First-principles data

Within DFT-PBEsol, Mg3Sc3Rh2 in P-62m (remark: without LO-TO splitting) is found to have a highest-frequency Γ mode without LO–TO splitting of 290 cm-1.

K2Ga2S2TeSe in No. 6 was studied in PET-MAD-S 1.6 (machine-learned potential), where its K0 equals 13 GPa.